HSE06 hybrid DFT predicts that Hf1 O8 Sr6 (Fm-3m, No. 225) has a computed bandgap of 5.14 eV.
HSE06 hybrid DFT predicts that Pb2 Rb2 Te3 (Pnma, No. 62) has a computed bandgap of 1.57 eV.